Calculated properties

beta-silicon carbide, Ba substituting for Si (Ba_Si) / DFT (r2SCAN) / distance from the Ba atom to its nearest neighbour, C (charge +2) 2.39 Å / displacement of the Ba atom from the lattice site (charge +2) 0.01 Å / distance from the Ba atom to its nearest neighbour, C (charge +1) 2.37 Å / displacement of the Ba atom from the lattice site (charge +1) 0.16 Å / distance from the Ba atom to its nearest neighbour, C (charge 0) 2.36 Å / displacement of the Ba atom from the lattice site (charge 0) 0.16 Å